DFT results

Compound & System & Functional & Remark & Initial-state Ti 2p BE with the defect minus that without it, for one atom 2.1 Å from the defect center [eV] & Mean initial-state Ti 2p core-electron binding energy shift (ΔCEBE) induced by the defect on 3 atoms lying 2.2 Å from its centre [eV] & Initial-state Ti 2p BE with the defect minus that without it, for one atom 2.3 Å from the defect center [eV] & Initial-state O 1s BE with the defect minus that without it, for one atom 2.6 Å from the defect center [eV] & Initial-state O 1s BE with the defect minus that without it, for one atom 2.8 Å from the defect center [eV] & Initial-state N 1s BE with the defect minus that without it, for one atom 2.8 Å from the defect center [eV] \\
\hline
amorphous HfO$_2$ layer between (001)-oriented TiN electrodes with an additional 5.2 oxygen atoms per square nanometre & O on N's site (in the electrode's outer plane; nearest its centre are O at 0.0 Å, Ti at 2.1 Å and Ti at 2.2 Å) in a stack & PBEsol on r2SCAN geometries & atoms' shifts narrowly missed their lab check; one small model of the interface; the stack has a lower, rebuilt form & 0.07 & 0.08 & 0.08 & 0.08 & 0.04 & 0.04 \\